Simulation summary

r2SCAN+rVV10 gives a PdTe(10-10)/BAs(110) junction a closest atomic contact across the interface of 2.24 Å and an interface dipole (ID) of -0.172 eV.

r2SCAN+rVV10 gives a hexagonal C(0001)/AlF<sub>3</sub>(0001) junction a closest atomic contact across the interface of 3.02 Å and an interface dipole (ID) of -0.174 eV.

r2SCAN+rVV10 predicts that I4/mcm W5Si3(110) on F-43m AlAs(110) has a closest atomic contact across the interface of 2.40 Å and an interface dipole (ID) of 0.0570 eV.

r2SCAN+rVV10 predicts that a NbGe<sub>2</sub>(10-10)/AgLaOS(001) junction, lattice match 2 has a closest atomic contact across the interface of 2.40 Å and an interface dipole (ID) of -0.113 eV.

r2SCAN+rVV10 predicts that a TiGa<sub>3</sub>(001)/YN(100) junction has a closest atomic contact across the interface of 1.98 Å and an interface dipole (ID) of 1.59 eV.

r2SCAN+rVV10 predicts that a Pt(100)/Ga<sub>4</sub>GeO<sub>8</sub>(20-1) junction has a closest atomic contact across the interface of 2.16 Å and an interface dipole (ID) of 0.103 eV.

r2SCAN+rVV10 gives an Al(111)/Ba<sub>2</sub>ZnN<sub>2</sub>(110) junction, lattice match 4 a closest atomic contact across the interface of 1.91 Å and an interface dipole (ID) of 2.05 eV.

r2SCAN+rVV10 predicts that a Nb<sub>3</sub>B<sub>4</sub>(001)/CsPbCl<sub>3</sub>(110) junction, lattice match 2 has a closest atomic contact across the interface of 2.50 Å and an interface dipole (ID) of -1.31 eV.

r2SCAN+rVV10 predicts that a MoP<sub>2</sub>(111)/rhombohedral GeTe(11-20) junction has a closest atomic contact across the interface of 2.38 Å and an interface dipole (ID) of 0.366 eV.

r2SCAN+rVV10 gives Fm-3m LaS(100) on I-42d CdSnP2(100) a closest atomic contact across the interface of 2.82 Å and an interface dipole (ID) of -3.03 eV.

r2SCAN+rVV10 predicts that P-6m2 TaN(10-10) on C2/m Al2O3(100) has a closest atomic contact across the interface of 1.94 Å and an interface dipole (ID) of 0.753 eV.

r2SCAN+rVV10 gives an Al(111)/AgAlTe<sub>2</sub>(110) junction a closest atomic contact across the interface of 2.62 Å and an interface dipole (ID) of -0.495 eV.

r2SCAN+rVV10 gives a Ta(100)/MgSc<sub>2</sub>S<sub>4</sub>(100) junction a closest atomic contact across the interface of 2.51 Å and an interface dipole (ID) of -1.51 eV.

r2SCAN+rVV10 gives a TmTl(110)/SmSF(001) junction a closest atomic contact across the interface of 2.66 Å and an interface dipole (ID) of -0.847 eV.

r2SCAN+rVV10 predicts that a Nb(110)/MgNb<sub>2</sub>O<sub>6</sub>(100) junction has a closest atomic contact across the interface of 1.96 Å and an interface dipole (ID) of 2.35 eV.

r2SCAN+rVV10 predicts that an Au(111)/MnTe(10-10) junction, lattice match 2 has a closest atomic contact across the interface of 2.69 Å and an interface dipole (ID) of 0.177 eV.